Calculated properties

rhombohedral F5IrTi (space group R-3, No. 148), without spin polarization | r2SCAN+U | mean atomic volume 14.6 A^3/atom